Calculated properties

| Compound | Symmetry | System | Functional | Result |
|---|---|---|---|---|
| MoN | #194 | ε_biax = +3% in the (0001) plane | LDA | density of states within about 0.2 eV of the Fermi level 0.431 states/eV per atom |
| CdCoO₂ | #166 | ε_biax = -1.2% in the (112̄0) plane | PBEsol | density of states within about 0.2 eV of the Fermi level 0.955 states/eV per atom; mean Fermi velocity 0.911 10⁵ m/s; spin polarisation near the Fermi level -97.98 %; largest spin moment on one atom 2.471 μB; energy relative to the unstrained cell 1.118 meV/atom; mean in-plane stress, positive in tension -1.241 GPa |
| TiN | P63/mmc | +2% uniaxial strain along [11-20] | PBEsol | density of states within about 0.2 eV of the Fermi level 0.552 states/eV per atom; energy relative to the unstrained cell 5.198 meV/atom; uniaxial stress, positive in tension 8.976 GPa |
| Co₄TiGe | #187 | - | PBEsol | density of states within about 0.2 eV of the Fermi level 1.021 states/eV per atom |
| InGa₃N₃Sb | #25 | [100] axis strained by +1.6%, remaining dimensions unchanged | PBE+D3(BJ) | density of states within about 0.2 eV of the Fermi level 0.138 states/eV per atom |
| Fe₂CoNi | #47 | - | PBEsol | density of states within about 0.2 eV of the Fermi level 1.100 states/eV per atom; mean Fermi velocity 2.800 10⁵ m/s; spin polarisation near the Fermi level -37.72 %; largest spin moment on one atom 2.489 μB |
| TiWCo4 | F-43m | - | PBE | density of states within about 0.2 eV of the Fermi level 1.596 states/eV per atom; spin polarisation near the Fermi level -15.73 %; largest spin moment on one atom 0.413 μB |
| Be3Ga | P-6m2 | - | r2SCAN | density of states within about 0.2 eV of the Fermi level 0.190 states/eV per atom |